First-principles data

Experimentally, CaAs2O6 (P-31m) has a refractive index of 1.629 (at 589 nm, least principal value). According to r2SCAN shifted to the HSE06 gap, CaAs2O6 [P-31m, No. 162] has a static refractive index n(0) of 1.81, an ε_inf of 3.27, a n at 589 nm of 1.83, a long-wavelength refractive-index anisotropy of 0.053, a birefringence (λ = 589 nm) of 0.057 and a Vd of 57.